Calculated properties

When the etch step (*O)2SiF2 + HF(g) → (*O)SiF3 + *OH (HF breaking the Si-O back bond; once the site has reacted with 2 HF) on bare α-quartz SiO2(0001), closed by siloxane bridges (1.44 nm² cell) is calculated with HSE06-D3(BJ)//r²SCAN+rVV10 with a ωB97M-V cluster correction (remark: not checked against measurements), the adsorption energy E_ads before reaction (negative = exothermic) is -0.23 eV and the ΔE (separated reactants → product) is -0.26 eV.

When the reaction IrCp(CO)2* → IrCp(CO)* + CO* on Ir(100) is calculated with harmonic transition-state theory on r²SCAN+rVV10//rev-vdW-DF2 (remark: the same calculation in rev-vdW-DF2 missed its lab check on barriers; an adsorbate's ring lies on the surface, and has nearly left its metal; it probably has a faster way to split; no saddle, as the path falls straight to the products), the base-10 logarithm of the forward reaction rate constant in s⁻¹ at 200 °C is 12.1, the base-10 logarithm of the forward reaction rate constant in s⁻¹ at 300 °C is 12.2, the base-10 logarithm of the forward reaction rate constant in s⁻¹ at 400 °C is 12.3 and the log10 of the reverse rate coefficient in s⁻¹ per surface site at 300 °C, for unit coverages of the reacting species is 7.6.

We ran r²SCAN ΔSCF on r²SCAN+rVV10 geometries on a surface Mo atom (bonded to 10 Mo, and to S of the adsorbate; level with the adsorbate-free surface's top heavy atom; one of 2 alike) beside reacted SO2 (split into 2 × O (on Mo) and S (on Mo)) on bare Mo(110) (coverage 0.89 per nm²) (remark: other products may be lower) and found that its Mo 3d5/2 core-level binding energy relative to EF (calibrated against one experimental peak) is 227.83 eV, its XPS chemical shift of Mo 3d5/2 from the substrate component is -0.07 eV, its initial-state component of the Mo 3d5/2 binding energy shift with respect to the substrate line is 0.02 eV and its final-state term of ΔEB(Mo 3d5/2) relative to the substrate peak is -0.09 eV.

We ran r²SCAN on the Si_Hf–V_O complex in monoclinic HfO2 (3-fold Hf-coordinated O site, mean distance 2.08 Å, total magnetic moment 0 μB for q = -2 and 1 μB for q = -3, metastable configuration for q = -3) (remark: it has rearranged away from the named sites; one charge is never the lowest (negative U); this method missed its lab check) and found that its (−2/−3) CTL above the VBM is 4.58 eV and its (−2/−3) CTL below the CBM is 0.00 eV.

When nitrogen substituting for oxygen near the interface of amorphous Al2O3 on amorphous InGa3Zn2O8 (at a depth of 0.2 Å in amorphous InGa3Zn2O8 from interface 1, with 1 Al, 1 Ga and 1 Zn nearest neighbors) is calculated with r²SCAN (remark: one site in one model; the glass itself may hold the carrier; a nearby site is lower; a lower state of another sort isn't counted; includes a wider rearrangement of the stack; not converged with the cell's size; the same calculation in HSE06 missed its lab check), the Fermi level above the amorphous InGa3Zn2O8 VBM at which charge states +4 and +3 have equal formation energy is 0.50 eV and the Fermi level above the amorphous InGa3Zn2O8 VBM at which charge states +3 and +2 have equal formation energy is 0.98 eV.

We ran r²SCAN with half a core hole on a hydroxyl's O at interstitial H (charge +1) in amorphous InZnO_x (In/Zn = 1/5) (remark: such values missed their lab check; a learned potential made the glass; some sites include a lasting rearrangement of the glass) and found that its 27-site mean of the normalised first moment M1/M0 of the O K-edge XAS (528–548 eV integration window, 1 eV broadening, calibrated against the measured ZnO peak) is 540.14 eV, its centre of gravity of the oxygen K-edge X-ray absorption from 528 to 548 eV, with 1 eV broadening and the energy scale set by the measured ZnO peak, smallest of 27 site values is 539.37 eV, its O K-edge absorption centroid (528–548 eV, 1 eV broadening, calibrated to the measured ZnO peak, maximum over 27 sites) is 540.61 eV, its 1-standard-deviation spread in the center of gravity of the O K-edge absorption spectrum over 27 sites is 0.25 eV, its spectral centroid Ec of the O K-edge absorption over 528–548 eV at 1 eV broadening, calibrated using the measured ZnO peak and averaged over the 6 sites with 1 In + 2 Zn coordination is 540.08 eV and its O K-edge XAS centroid (528–548 eV, 1 eV broadening, calibrated to the measured ZnO peak, averaged over the 19 O sites bonded to 3 Zn) is 540.17 eV.

We ran rev-vdW-DF2 on the band of the C-C stretch of CH bonded to two C and Ru (mixed with the C-C stretch of CH bonded to two C; the lower in wavenumber of 2 such; one mode per cell) at the reacting site before the step C5H5* + H* → CpH (earlier: CpH dissociates at a bond to H) on uncovered (0001) face of ruthenium (slab model with a cell area of 1.0 nm²) and found that its average interatomic distance in the bonds that stretch is 1.465 angstrom.

We ran r²SCAN+rVV10 on m-Hf0.5Zr0.5O2 (space group P21/c) with substitutional Al at 6.25% of cation sites and F at 3.12% of anion sites (fully relaxed Hf15Zr15Al2O62F2 supercell, one special quasi-random structure) and found that its calculated density is 7.716 g/cm³ and its effective polar phonon frequency is 346 cm-1.

When the N_O–H_i complex in hexagonal La2O3 (charge +1, spin 1/2, on the O site with 6 La at a mean 2.73 Å, about C1 symmetry, nucleus: N with 1 H at 1.03 Å and 6 La at 2.78 to 2.92 Å, part of the defect and with the most spin) is calculated with HSE (remark: this charge is never the stable one), the ¹⁴N A-tensor eigenvalue of smallest magnitude is -18.0 MHz, the intermediate-magnitude principal value of the ¹⁴N hyperfine tensor is -19.4 MHz, the largest-magnitude principal component of the nitrogen-14 hyperfine interaction is 94.6 MHz and the core-polarization correction to the ¹⁴N Fermi-contact hyperfine coupling is -37.8 MHz.

We ran RPBE at r²SCAN's lattice on the N_O–Ti_In complex in bixbyite In2O3 (charge +3, C1 symmetry, local vibrational mode: the highest of 2 found about its light atoms, mainly a stretch of O-N) (remark: its lab check passed, but had no case like this) and found that its harmonic vibrational frequency is 1045 cm-1.

When an O atom (in C2H5O; bonded to C, and to 3 Zn of the surface) of the adsorbed product of the step OH* + EtOH → OEt* + H2O on ZnO(0001) (wurtzite, hydroxylated, 5.6 bridging OH/nm²) (adsorption density 0.92 nm⁻²) is calculated with HSE06 ΔSCF on r²SCAN+rVV10 geometries (remark: the slab has an unscreened polarization field; the slab's own field lowers the top's lines by roughly 0.2 eV against the substrate's; the product may have lower forms), the BE(O 1s) relative to E_vac of the surface prior to adsorption (single-line experimental calibration) is 534.21 eV and the XPS chemical shift of O 1s from the substrate component is 1.09 eV.

We ran r²SCAN+rVV10 on the reaction Si-O + CH3OH → Si-OCH3 + H-O of one molecule with one Si-O bond in amorphous organosilicate dielectric (SiCOH) with a CH2 bridge fraction of 0.25 (model composition Si32C16O48H32) (one representative site, d(Si–O) = 1.62 Å, ∠Si–O–Si = 143°, attacked Si bound to 3 O + 1 C, leaving O to 2 Si) (remark: this method missed its lab check on reaction energies; the glass is a bond-switching model; other bonds change too) and found that its ΔG_rxn (25 °C, each gas at 1 bar) is 1.72 eV, its ΔG_rxn (400 °C, each gas at 1 bar) is 2.45 eV and its ΔG_rxn (900 °C, each gas at 1 bar) is 3.36 eV.

We ran r²SCAN+rVV10 on rev-vdW-DF2 geometries on an ordered monolayer of the alcohol C10H5F17O (R-OH → RO* + ½ H2, R = 1H,1H,2H,2H-perfluorodecyl) on clean Ni(111) single-crystal surface (molecules packed at 3.21 per nm², 1 to a cell) (remark: this kind of calculation missed its lab check; such changes were mostly too negative) and found that its coating-induced work function change is -0.19 eV.

We ran r²SCAN+rVV10 on a short-circuited HfN(111)/Hf0.5Zr0.5O2(001)/HfN(111) capacitor with a polar Pca2_1 film and N-terminated electrodes (t = 8 cation planes, cation-ordered alloy, rock-salt HfN strained to lattice-match the film, sharp single-domain model, P measured from the cubic fluorite phase, layers counted from the interface P points away from) (remark: not checked against measurements; the electrode is strained by up to 5.3%; an electrode reconstructed) and found that its electronic density of states D(EF) in cation layer 7 is 0.20 per eV per cation and its electronic density of states D(EF) in cation layer 8 is 0.24 per eV per cation.

We ran r²SCAN ΔSCF on r²SCAN+rVV10 geometries on a C atom (in C4CrO4; bonded to O and Cr) of reacted Cr(CO)6 (split into C4CrO4 (on Rh) and 2 × CO (on Rh)) on bare Rh(111) (coverage 1.01 per nm²) (remark: not checked against measurements; other products may be lower) and found that its C 1s BE shift (adsorbate-free surface WF added, ref. C bound to O and Cr in Cr(CO)6 gas) is -3.12 eV, its initial-state part of the C 1s shift (relative to C bonded to O and Cr in gaseous Cr(CO)6, after adding the adsorbate-free surface's work function) is -0.39 eV and its final-state (screening) part of the C 1s shift (relative to C bonded to O and Cr in gaseous Cr(CO)6, after adding the adsorbate-free surface's work function) is -2.73 eV.

When the F_O–Ti_Ga complex in monoclinic Ga2O3 (charge +1, spin 1/2, on the O site with 3 Ga at a mean 1.91 Å and the Ga site with 6 O at a mean 2.00 Å, about C1 symmetry, nucleus: Ga with 4 O at 1.83 to 1.86 Å, 3.34 Å from the atom with the most spin) is calculated with r²SCAN on HSE06 geometries (remark: the sign means little, as η is near 1), the ⁶⁹Ga quadrupole coupling constant is 15.4 MHz.

When the O_Ge defect in zinc blende GeSi (ordered supercell, q = -1, 1 unpaired electron, off-site O (interstitial–vacancy-like), no phonon–carrier scattering, 1×10²⁰ cm⁻³) is calculated with PBEsol (partly with r²SCAN force constants) + T-matrix and Boltzmann transport (remark: the same calculation in r2SCAN missed its lab check on dopants that give free carriers; leaves out scattering by the defect's spin or reorientation; from a small supercell, whose images affect the defect strongly; the real, disordered material conducts heat much less well; rough, as an atom is too loosely held to be harmonic; the force constants are rough), the phonon thermal conductivity kph at 300 K for a Casimir length of 20 nm is 5.91 W/mK, the phonon thermal conductivity kph at 300 K for a Casimir length of 100 nm is 9.77 W/mK and the phonon thermal conductivity kph at 300 K for a Casimir length of 1000 nm is 14.5 W/mK.

When Ga dissolved interstitially in a-SiCN:H with 21% H (energetically preferred site of each cell, arithmetic mean over cells) is calculated with r²SCAN+rVV10 on r²SCAN geometries (remark: not checked against measurements; the glass is a bond-switching model; the guest binds to a flaw of the glass in some cells; inside a band), the (+3/+2) CTL above the VBM is -0.18 eV and the (+2/+1) CTL above the VBM is -0.10 eV.

When a recoiling P atom in InP (F-43m) (bonded to 4 In, 144-atom cell at 0 K, kicked along [-0.2 -1 -0.57], 29° from pointing at a bonded neighbour, on a line that passes 1.2 Å from the In atom 2.2 Å ahead, one trajectory after a recoil of 14.3 eV) is calculated with r²SCAN (remark: not checked against measurements), the excess potential energy ΔE_pot over the pristine lattice at the trajectory's highest-energy snapshot is 12.18 eV.

We ran r²SCAN on a Si dangling bond with three N back-bonds plus an added F atom near the interface between Si3N4 and the polar faces of Al0.25Ga0.75N (interface 2, Al0.25Ga0.75N (000-1) (N face)/amorphous Si3N4, d = 1.0 Å into the Si3N4) (remark: one site in one model; the site was built around H, so may be tight; a lower structure may be missing; not checked against measurements) and found that its dissociation energy for release of a free F atom, defect charge q = 0 in both initial and final states is 6.76 eV, its binding energy with respect to free atomic fluorine for a mid-gap Fermi level in Al0.25Ga0.75N (positive means favourable) is 5.67 eV and its Eb vs. free F atom (EF = Ec of Al0.25Ga0.75N, > 0 if bound) is 6.76 eV.

We ran r²SCAN+rVV10//rev-vdW-DF2 on the reaction AlH(CH3)2* → Al(CH3)2* + H* on Al-terminated RuAl(100) precovered with 11.2 CO per nm² (periodic surface cell of 1.07 square nanometres) (remark: the same calculation in rev-vdW-DF2 missed its lab check on clean surfaces' barriers; the surface itself rearranges; the layer rearranges into a higher form than its reference, and a lower one may exist; it binds differently on the clean surface) and found that its difference in gas-referenced transition-state energy between the covered and clean surfaces (covered − clean) is 1.63 eV.

We ran GGA-PBEsol on the band of the bend of OH bonded to two Al and Mo (one mode per cell) at the reacting site before the step O-H* + (O)2MoF4* → (O)3MoF3* + HF (earlier: MoF6 binds at O-H and loses F as HF, then the grafted group loses F as HF to another O-H) on hydroxylated α-Al2O3(0001), with 15.3 bridging OH per nm² (1.4 nm² cell) (remark: not checked against measurements; less sure, as it couples to atoms that were held) and found that its IR intensity per cell from the dynamic dipole normal to the surface is 13 km/mol.

When a free-standing (101) film of 6 cation layers cut from anatase (I41/amd) TiO2 (2×1 cell, bare, doped with 2 Ga for Ti and 1 O vacancy per 39 Å² cell, dopants in the outermost cation layer) is calculated with r²SCAN on r²SCAN+rVV10 geometries (remark: not checked against measurements), the solution energy (taking up β-Ga2O3 and giving off rutile TiO2) is 0.619 eV per Ga and the dopant-induced shift in the vacuum-level step ΔE_vac (dopant side minus far side) is -0.46 eV.

When the dissociation step *Ti(CH2)(CH3) → *Ti(CH3) + *CH2 on the (0001) facet of Ti5Si3 terminated by both Si and Ti is calculated with harmonic transition-state theory on rev-vdW-DF2 (remark: this method missed its lab check on barriers; the program warned about an electronic state), the base-10 logarithm of the forward reaction rate constant in s⁻¹ at 200 °C is 12.3, the base-10 logarithm of the forward reaction rate constant in s⁻¹ at 300 °C is 12.4, the base-10 logarithm of the forward reaction rate constant in s⁻¹ at 400 °C is 12.5 and the log10 of the reverse rate coefficient in s⁻¹ per surface site at 300 °C, for unit coverages of the reacting species is 9.4.